{"compound": "SrNb₂V₂O₁₁", "space_group": "Cm", "system": "oxygen vacancy (Vac_O), 4b site (0.47, 0.26, 0.74)", "method": "r²SCAN with HSE06 band edges", "remark": "further charges may be stable; By its imaginary polar vibration the perfect crystal would distort at 0 K, and these numbers are for the undistorted form", "(2+/1+) CTL above the VBM [eV]": 3.25, "(2+/1+) CTL below the CBM [eV]": 0.44}
{"compound": "Mg₂Rh₅GeB₂", "space_group": "P4/mbm", "system": "(210)-oriented surface, Mg termination above RhGe (out of Rh₃Ge) and Mg and, on the other side, Mg termination above 2 Rh (out of Rh₃Ge) and Mg", "method": "r²SCAN", "average surface energy [J/m2]": 2.03, "mean direction-averaged surface stress (tensile positive) [N/m]": 1.9}
{"compound": "cubic lead scandium tantalum oxide", "space_group": "Fm-3m", "system": "(110)-oriented surface, a half layer of O termination above Pb₂ScTaO₂, from the bulk band edges", "method": "r²SCAN", "ionisation energy [eV]": 6.11}
{"compound": "KSc₂F₇", "space_group": "Cmmm", "system": "self-trapped electron polaron", "method": "r²SCAN", "polaron stabilization energy [eV]": 0.97, "trap level below the conduction band edge [eV]": 2.45, "energy cost of the lattice distortion [eV]": 1.48, "hopping energy barrier E_hop [eV]": 0.34}
{"compound": "ScGeSe₃", "space_group": "Cmc2₁", "method": "r²SCAN+rVV10", "E_exfol [meV Å⁻²]": 17.3, "E_exf [meV atom⁻¹]": 44, "E_exf (lower-energy stacking) [meV Å⁻²]": 18.3, "N(EF) of the monolayer [per eV per atom]": 0.22, "work function W of the 2D sheet [eV]": 5.76}
{"compound": "Rb2TeSe2", "space_group": "Cmc21", "system": "(010) surface, ending in Rb over Rb and 2 Se, from the bulk band edges", "method": "HSE", "EA [eV]": 2.05}
{"compound": "B-Ta2O5", "space_group": "C2/c", "system": "(20-1) surface, ending in O over O (out of 3 O), Ta, O, 2 O (out of 3 O) and Ta", "method": "r²SCAN", "filled surface-state position with respect to the VB maximum [eV]": 0.27, "mean tensile surface stress (τ11 + τ22)/2 [N/m]": -2.3}
{"compound": "ZnFeIrO₆", "space_group": "P-31c", "system": "(0001)-oriented surface, a half layer of Zn termination above 3 O, from the bulk band edges", "method": "r²SCAN", "EA [eV]": 6.04}
{"compound": "Ca4(CN2)N2", "space_group": "Pnma", "system": "Y on Ca's site, site 4c at 0.14 0.25 0.76, in the growth that favours it most", "method": "r²SCAN with HSE06 band edges", "defect formation energy at the valence band maximum (q = +1) [eV]": -1.18}
{"compound": "MgCdSn₂As₄", "space_group": "I-4", "system": "substitutional oxygen on the arsenic site (O_As), Δμ at the growth limit of lowest defect ΔHf", "method": "r²SCAN+rVV10 with HSE06 band edges", "formation energy for EF in the middle of the band gap [eV]": 3.04}
{"compound": "α-calcium difluoride", "system": "hydrogen in an interstitial position complexed with substitutional lanthanum on the calcium site (Hᵢ–La_Ca)", "method": "HSE", "remark": "the host may rearrange around La_Ca–H_i(-2); shallow levels aren't counted", "lowest stable charge state q_min [e]": -2}
{"compound": "2H-SnS2", "space_group": "P-3m1", "system": "Nb on Sn's site", "method": "HSE", "photoluminescence linewidth at 300 K for recombination of a valence-band hole with the defect in charge state 0 [eV]": 0.34}
{"compound": "BaSrMgPd", "space_group": "R3m", "method": "r²SCAN+rVV10", "calculated energy band gap of an isolated layer [eV]": 0.00}
{"compound": "gadolinium orthosilicate", "space_group": "P2₁/c", "system": "(010)-oriented surface, O termination above GdO, from the bulk band edges", "method": "HSE", "ionisation energy [eV]": 7.53}
{"compound": "holmium dodecaboride", "space_group": "Fm-3m", "system": "(110)-oriented surface, a half layer of HoB₂ termination above 5 B", "method": "r²SCAN", "work function φ [eV]": 3.64, "lab value": "HoB12 (phase not stated): work function 4.43 eV (compact sample, effective value at 1900 K, thermionic emission)"}
{"compound": "palladium diselenide", "space_group": "P2₁/c", "system": "selenium vacancy (V_Se)", "method": "DD-RSH-CAM", "(0/1-) CTL above the VBM [eV]": 0.73, "(0/1-) CTL below the CBM [eV]": 0.35}
{"compound": "pyrite-type magnesium ditelluride", "space_group": "Pa-3", "system": "substitutional iodine on the tellurium site (I_Te)", "method": "r²SCAN+rVV10 with HSE06 band edges", "number of unpaired electrons per defect of charge +1": 0.00, "number of unpaired electrons per defect of charge 0": 1, "number of unpaired electrons per defect of charge -1": 0.00}
{"compound": "diamond (carbon)", "system": "interstitial carbon complexed with a substitutional tin atom (Cᵢ–Sn_C)", "method": "r²SCAN", "remark": "Sn_C–C_i(+1) may not be converged; Sn_C–C_i(0) may not be converged", "(1+/0) CTL above the VBM [eV]": 0.73}
{"compound": "2H-silver aluminium oxide", "system": "interstitial aluminum (Alᵢ), at the chemical potentials of the host's decomposition phases", "method": "r²SCAN with HSE06 band edges", "remark": "further charges may be stable", "formation energy for EF in the middle of the band gap [eV]": 8.02}
{"compound": "Li2O2", "space_group": "C2/m", "system": "Cl on O's site, in equilibrium with the phases into which the crystal would decompose", "method": "r²SCAN with HSE06 band edges", "defect formation energy at the valence band maximum (q = +1) [eV]": 1.35, "defect formation energy at the valence band maximum (q = 0) [eV]": 2.46, "defect formation energy at the valence band maximum (q = -1) [eV]": 5.09}
{"compound": "CuZn₂AlS₄", "space_group": "I-42m", "system": "zinc vacancy (V_Zn), Δμ at the growth limit of lowest defect ΔHf", "method": "r²SCAN with HSE06 band edges", "remark": "further charges may be stable", "formation energy for EF in the middle of the band gap [eV]": 0.38}
{"compound": "MgCdTe₂", "space_group": "Pmn2₁", "system": "magnesium-on-cadmium antisite defect (Mg_Cd), Δμ at the growth limit of lowest defect ΔHf", "method": "r²SCAN+rVV10 with HSE06 band edges", "formation energy for EF in the middle of the band gap [eV]": -0.01}
{"compound": "C2A", "space_group": "Fmmm", "system": "calcium vacancy (V_Ca)", "method": "r²SCAN with HSE06 band edges", "remark": "further charges may be stable", "number of unpaired electrons per defect of charge -1": 1, "number of unpaired electrons per defect of charge -2": 0.00}
{"compound": "Ti₂W₅", "space_group": "R-3m", "system": "(0001)-oriented surface, W termination above W", "method": "r²SCAN", "work function φ [eV]": 4.19}